Hf0.5Zr0.5O2 with the monoclinic P21/c structure, Be acceptors on 3.12% of the cation sublattice, O-site vacancies (1.56%) providing charge compensation, polar-phase (111) in-plane lattice, ε_∥ = +2%, this phase in its lowest-energy epitaxial orientation, single quasirandom Zr16Hf15BeO63 supercell; r2SCAN+rVV10; mean Bader charge on Be atoms 1.76 e; mean Bader charge on Hf atoms 2.72 e; mean Bader charge on Zr atoms 2.68 e; mean Bader charge on O atoms -1.35 e